DFT results

Task: estimate the HSE06+D3 result for Y2ZnTe4 (yttrium zinc telluride) (Fd-3m).
Answer: ΔEf -1.30 eV/atom